According to r²SCAN+rVV10 shifted to the HSE06 gap, triclinic C₁₂H₁₉BO₄ [P1̄, #2] has a direct optical absorption onset E_onset at 1 μm⁻¹ of 4.52 eV, a calculated E_onset − E_g of 0.04 eV, a direct optical absorption onset E_onset at 10 μm⁻¹ of 4.63 eV, an α at 589 nm (direct transitions only) of 0.00 per μm and a theoretical maximum power conversion efficiency of a 0.5 μm thick solar cell from direct absorption of 0.0 %.